r²SCAN gives GaAs (F-43m) at 6.25% Si occupancy of the As site (1.4×10²¹ Si atoms per cm³) (regularly spaced neutral dopants, constrained to the pristine r2SCAN cell, no SO coupling) (remark: not checked against measurements) a shift of the valence band edge on doping (aligned at the host's cores) of 0.172 eV, a spectral weight kept by the valence band edge of 95 %, a share of the valence band edge on Si of 5.9 %, a shift of the conduction band edge on doping (aligned at the host's cores) of 0.193 eV, a spectral weight kept by the conduction band edge of 96 % and a share of the conduction band edge on Si of 2.0 %.

HSE06 on r2SCAN+rVV10 geometries gives rock salt GaN with Mg on 8.33% of the cation sites and Ti on 8.33% of the cation sites (stress-free, one quasi-random Ga40Mg4Ti4N48 cell) (remark: this method missed its lab check) a calculated band gap (counting any defect levels) of 2.61 eV.

PBE0-D3(BJ)//ωB97X-D3(BJ) gives gaseous Ge(NHMe)(NEtMe) (name: (ethylmethylamido)(methylamido)germanium) (remark: not checked against measurements) a vertical ionization energy of 7.68 eV and an adiabatic ionization energy of 7.31 eV.

r2SCAN ΔSCF on r2SCAN+rVV10 geometries predicts that an Al atom (bonded to O and 2 C, and to 2 O of the surface) of intact adsorbed AlMe2(OiPr) on hydroxylated monoclinic HfO2(-111), with 2.3 terminal OH and 2.3 bridging OH per nm² (coverage 0.76 per nm²) (remark: its lab check passed, but had no case like this; its calibration, in a metal, may not carry over) has a core-level Al 2p3/2 binding energy (from the vacuum level of the adsorbate-free surface, calibrated to one measured line) of 78.30 eV.

r²SCAN predicts that an interstitial H2O (molecular or as 2 OH) in a-In-Ga-Zn-O with In:Ga:Zn = 5:1:3 (Fermi level at the conduction band minimum, against water vapour) (remark: a learned potential made the glass; not checked against measurements, and a related check on crystals missed; without dispersion) has a standard deviation over sites beside voids of the formation energy (charge 0, as two hydroxyls) of 0.35 eV and a standard deviation over sites beside voids of the formation energy (charge 0, as a whole molecule) of 0.27 eV.

r²SCAN predicts that the B20 CoSi(001)/Cl/B20 CoSi(001) junction with 7.8 Cl atoms/nm² (stacking from bottom to top, close-packed rows parallel) (remark: an idealized interface) has a mean Bader charge of the interlayer's Cl atoms of -0.62 e, a shortest Cl-Si distance of 2.31 Å and a shortest Cl-Co distance of 2.27 Å.

ωB97M-V//ωB97X-D3(BJ) gives the gas-phase reaction Al(CH3CH(CH3)O)(CH3)2 + HOSiH2OSiH2OH → Al(OSiH2OSiH2OH)(CH3CH(CH3)O)(CH3) + CH4 (second reactant: a molecular model of a pair of neighbouring silanols; surface modeled: silica) a Eckart tunneling factor at the highest transition state (100 °C) of 1, a Eckart tunneling factor at the highest transition state (200 °C) of 1, a Eckart tunneling factor at the highest transition state (300 °C) of 1 and a Eckart tunneling factor at the highest transition state (400 °C) of 1.

ωB97X-D3(BJ) predicts that the prereaction complex for CH3C(O)OH(g) + Si(OCH3)(OSiH3)3(g) → Si(OH)(OSiH3)3(g) + CH3OC(CH3)O(g) (singlet; second reactant: a molecular model of a methoxy group; surface modeled: silica) has a H-O distance (bond that the reaction breaks) of 0.99 Å, a H-O Mayer bond order (bond that the reaction breaks) of 0.92, a C-O distance (bond that the reaction breaks) of 1.43 Å, a C-O Mayer bond order (bond that the reaction breaks) of 0.86, a H-O distance (bond that the reaction forms) of 1.71 Å and a H-O Mayer bond order (bond that the reaction forms) of 0.08.

HSE06 on r2SCAN geometries predicts that an O atom (neighbours Ga at 1.88 Å (which has 4 O), Zn at 2.05 Å (4 O), Zn at 2.10 Å (5 O), Zn at 2.14 Å (5 O); 2.47 Å from the defect) at an O vacancy (charge +1; the missing O was bonded to 3 Ga; nearest metals Ga at 1.7 Å, Ga at 1.7 Å, Zn at 3.1 Å, Ga at 3.3 Å and Zn at 3.3 Å) in amorphous In-Ga-Zn oxide (In:Ga:Zn = 1:3:2) (remark: a learned potential made the glass; this form is never the stable one in HSE06) has a net s spin on the atom (in its PAW sphere) of 0.006 electrons and a net p spin on the atom (in its PAW sphere) of 0.047 electrons.

r2SCAN+rVV10 gives the etch step (*NH)3SiF + H2O(g) → (*NH)2SiF(OH) + *NH2 (H2O breaking the Si-N back bond; NH in place of three of the site's O neighbours) on α-cristobalite SiO2(101) with 4.9 single silanols per nm² (1.63 nm² cell) a Si-O distance at the transition state (a bond that the reaction forms) of 1.97 Å, a N-H distance at the transition state (a bond that the reaction forms) of 1.25 Å, a O-H distance at the transition state (a bond that the reaction breaks) of 1.26 Å, a Si-N distance at the transition state (a bond that the reaction breaks) of 1.85 Å and a lower bound on the transition state's imaginary frequency of 1061 cm-1.

transition-state theory on PBEsol with r2SCAN+rVV10's prefactor predicts that a single Cu adatom on Cu(111) with Sn in a quarter of its top layer (remark: not checked against measurements; the added element's arrangement is assumed; the prefactor is assumed, and may be tenfold off) has a rate per path of exchange with a surface atom (25 °C) of 7.3e-05 s⁻¹, a rate per path of exchange with a surface atom (100 °C) of 0.16 s⁻¹, a rate per path of exchange with a surface atom (250 °C) of 990 s⁻¹ and a rate per path of exchange with a surface atom (400 °C) of 130000 s⁻¹.

ωB97M-V/SMD//B3LYP-D4 with no outer waters and a literature proton hydration energy gives the reaction [Si(C2H4NO2)(OH)3] + H2O ⇌ [Si(C2H4NO2)(OH)4]⁻ + H⁺ in aqueous solution (ligand, in any protonation state: glycinate) (remark: this method missed its lab check; the method's mean absolute error on like measurements is 4.1 log units) a pKa at 25 °C of 8.2 and a standard Gibbs energy of reaction at 25 °C of 46.8 kJ/mol.

r²SCAN gives interstitially incorporated Li in amorphous Si2N2O (for q = 0, averaged over cells with only the lowest-energy site of each counted) (remark: a learned potential made the glass; an electronic state is unsure; the guest binds to a flaw of the glass in some cells; charge or spin leaves the guest in some cells) a Bader charge of Li of 0.92 e and a net spin moment of 1 μB.

r²SCAN predicts that hcp Ru asymmetric 70° GB (10 -6 -4 1)/(8 -6 -2 -9) with interstitial N (position 92 in the MLIP stability order of 130 sites (most stable = 1), coverage of 0.99 solute atoms per nm²) (remark: not checked against measurements) has a segregation energy from its most stable site in bulk Ru (negative if bound) of -0.49 eV.

PBEsol ΔSCF on HSE06 geometries predicts that an O atom (bonded to 2 Si at 1.71 to 1.73 Å and 1 Ga at 2.22 Å; 1.4 Å into the amorphous SiO2 from the interface at the metal face (0001) of Al0.25Ga0.75N) in a stack of SiO2 on polar Al0.25Ga0.75N surfaces (remark: atoms' shifts narrowly missed their lab check; one small model of the interface) has a core-level O 1s binding-energy shift (relative to the mean line inside the amorphous SiO2) of 0.30 eV, an initial-state part of the O 1s shift (relative to the mean line inside the amorphous SiO2) of 1.19 eV and a final-state (screening) part of the O 1s shift (relative to the mean line inside the amorphous SiO2) of -0.89 eV.

r2SCAN+rVV10 predicts that ClF3 adsorbed on the clean p(2×2) Si0.5Ge0.5(100) surface with buckled dimers (coverage 0.82 per nm², reacted: split into Cl (on Ge) and 3 × F (on Si), 3 Cl-F bonds opened) (remark: one random arrangement of the alloy) has a net Bader charge on the adsorbate's original atoms of -3.17 e and a vacuum level shift on adsorption of 0.74 eV.

r2SCAN with HSE06 band edges predicts that Mg on Al's site in GaAl7N8 (space group Cm) (an ordered alloy, on the 2a site with 4 N neighbours at a mean 1.90 Å) (remark: a further charge may be stable; this method missed its lab check) has a highest stable charge of 0.00 e and a lowest stable charge of -1 e.

PBE0-D3(BJ)//ωB97X-D3(BJ) gives the gas-phase dissociation RhCp(C2H4)2 → RhCp(C2H4) + C2H4 (remark: not checked against measurements) a bond dissociation energy at 0 K of 1.73 eV.

HSE06 gives a carbon interstitial defect in β-gallium oxide (charge +3, spin 1/2, about Cs symmetry, nucleus: O with 1 C at 1.37 Å and 2 Ga at 1.97 to 2.15 Å, 1.37 Å from the atom with the most spin, mean of 2 alike) (remark: this charge is never the stable one; the sign means little, as η is near 1) a quadrupole coupling eQVzz/h of ¹⁷O of 7.86 MHz and a field-gradient asymmetry η of 0.94.

r2SCAN+rVV10 predicts that Si-doped antipolar o-ZrO2 (Pbca) with Si on 3.12% of cation sites and 1.56% of O sites vacant without charge compensation (relaxed lattice parameters and positions (zero stress), one Zr31SiO63 SQS, no configurational averaging) has a mean Bader charge of Si of 1.86 e, a mean Bader charge of Zr of 2.69 e and a mean Bader charge of O of -1.35 e.

rev-vdW-DF2 predicts that Al-terminated RuAl(100) with an adlayer of Ru atoms (surface cell area 1.07 nm²) (remark: at best metastable in rev-vdW-DF2) has a work function (22.3 per nm²) of 5.10 eV and a mean Bader charge per adsorbate (22.3 per nm²) of -0.37 e.

LAK on r2SCAN geometries predicts that a Ga atom (neighbours O at 1.84, 1.84 and 1.88 Å; nearest metal Zn at 3.04 Å; 1.84 Å from the defect) with the most spin in its sphere at an O vacancy holding one H (charge 0; as H on metal; the missing O was bonded to 1 Ga and 2 Zn; nearest metals Ga at 1.8 Å, Zn at 1.9 Å, Zn at 2.1 Å, Zn at 2.8 Å and Zn at 3.8 Å) in low-density a-InGaZnO4 (ρ = 5.24 g/cm³) (remark: not checked against measurements; a learned potential made the glass; it may ionize in a larger cell; the isotropic part lacks core polarization; this form is never the stable one in HSE06) has an isotropic ⁶⁹Ga hyperfine coupling of 1352 MHz, a principal ⁶⁹Ga hyperfine value (smallest in size) of 1300 MHz, a principal ⁶⁹Ga hyperfine value (middle in size) of 1304 MHz and a principal ⁶⁹Ga hyperfine value (largest in size) of 1451 MHz.

PBEsol ΔSCF on r2SCAN+rVV10 geometries predicts that a surface Ti atom (bonded to 5 N, and to N of the adsorbate; 0.1 Å above the adsorbate-free surface's top heavy atom) beside intact adsorbed pyridine on clean TiN(100) (adsorption density 0.86 nm⁻²) (remark: its lab check passed, but had no case like this) has a core-level Ti 2p3/2 binding-energy shift (relative to the substrate's own line) of 0.29 eV.

r2SCAN+rVV10 on rescaled rev-vdW-DF2 geometries gives Ga_Al in Al3Ti(110) (Al-terminated, top-plane site) (remark: the same calculation in rev-vdW-DF2 missed its lab check on pure metals) a substitution energy (Ga taken from gaseous GaH3 minus 3/2 H2, Al returned to solid Al) of -1.80 eV and a segregation energy (from the like site 5.4 Å deep, negative if this site is favored) of -0.25 eV.